BiPO4 (space group No. 11) | r2SCAN | bismuth phonon band centre 100 1/cm | phosphorus phonon band centre 633 1/cm | oxygen phonon band centre 480 1/cm
MnO2 (space group P42/m), at 600 K | r2SCAN+U | cubic anharmonicity of the forces at classical thermal amplitudes as a percentage of the harmonic term 18 | percent of heat-carrying phonon scattering due to four-phonon processes 6 | off-diagonal contribution to lattice thermal conductivity in percent 2
La3AsO6 (space group No. 36) | r2SCAN | powder d_eff 2.96 pm/V | max. d_SHG (all polarizations parallel) 7.28 pm/V | Miller coefficient 0.107 pm/V
InSiS3 (space group No. 162) | r2SCAN and r2SCAN+rVV10 | high-frequency dielectric constant 6.25 | ε_0 − ε_∞ 5.11 | real part of the refractive index 2.50 | optical anisotropy Δn 0.485 | reflectivity below the band gap 0.184 | optical polarizability 16.6 Å³ per formula unit